Simulation summary

DFT (r2SCAN) gives rhombohedral Cu$_3$Sn$_4$ [R$\bar{3}$m] a v$_F$ (rms) of 11.11 10⁵ m/s, a Drude plasma frequency for E ∥ a of 7.48 eV, a Drude plasma frequency for E ∥ b of 7.48 eV and an unscreened plasma frequency along c of 7.00 eV.

DFT (r2SCAN) gives BeSnP2 [Pna21] a calculated density of 3.97 g/cm^3, an E$_{compound}$ − E$_{competing}$ phases of 12 meV atom⁻¹ and a cohesive energy of 3.75 eV/atom.

DFT (r2SCAN) predicts that orthorhombic ZrSn$_2$O$_6$ [Pnnm] has a net spin moment of 0.0 μB/atom.

DFT (r2SCAN) predicts that a (100)-oriented monoclinic Sr$_2$PbTiO$_6$ surface [P2$_1$/c] has a surface energy σ of 0.9 J m⁻².

a learned potential, harmonic, on a structure that the potential relaxed and DFT didn't predicts that orthorhombic IrOs$_2$Te$_6$ [Pnma] (element: Te) has a lowest zone-center optical phonon frequency (MLIP, imaginary shown as negative) of 20 cm⁻¹, a MLIP highest zone-center phonon frequency without the non-analytical correction of 226 cm⁻¹, a minimum phonon frequency over cell-doubling q-points with a machine-learned interatomic potential (negative values denote imaginary frequencies) of 12 cm⁻¹, a wavenumber of the largest imaginary mode from a machine-learned force field (written as negative, 0 if absent) of 0 cm⁻¹, a highest phonon frequency from a machine-learned interatomic potential of 230 cm⁻¹ and a ⟨ω$_{ph}$⟩ (ML potential) of 153 cm⁻¹.

a switching path (energies and Berry phases in r2SCAN+U+rVV10) gives rhombohedral BiFeO3 [R3c] an intrinsic coercive electric field E$_c$ of 10.9 MV/cm.

DFT (r2SCAN) gives hexagonal YReC$_2$ [P6$_3$/mmc] a G of 160 GPa and a Young modulus of 398 GPa.

DFT (r2SCAN) predicts that a (111)-oriented cubic Nb$_6$InSb surface [Pm$\bar{3}$] has a vacuum work function of 3.8 eV.